monoclinic CaBiO2Cl (space group #11), (20-1)-oriented surface
functional: r2SCAN+rVV10
γ_surf: 0.53 J/m²

triclinic Bi6As10O23 (space group #1)
functional: r2SCAN meta-GGA
G: 17 GPa
Young's modulus: 42 GPa

trigonal ScTe2 (space group #164), (0001)-oriented surface
functional: rVV10
γ_surf: 0.24 J/m²

monoclinic ZnGaAl2SiN5 (space group #4), (101)-oriented surface
functional: r2SCAN meta-GGA
γ_surf: 2.10 J/m²

monoclinic Zr2InSn3 (space group #5)
functional: r2SCAN meta-GGA
ρ_calc: 7.90 g/cm^3
decomposition energy ΔE_d (compound minus competing phases): 41 meV per atom
cohesive energy (E_coh): 4.32 eV/atom
DOS(E_F): 0.50 per eV per atom

tetragonal WPd2 (space group #139)
functional: r2SCAN meta-GGA
atomic volume: 15.1 Å3/atom

tetragonal Sr2ZrGe4O12 (space group #125)
functional: r2SCAN meta-GGA
atomic volume: 13.8 Å3/atom

rhombohedral Sc7PtSb3Te3 (space group #146)
functional: r2SCAN meta-GGA
largest site-resolved magnetic moment: 0.15 μ_B
magnetization: 0.06 T
magnitude of the spin polarization at the Fermi level: 76 %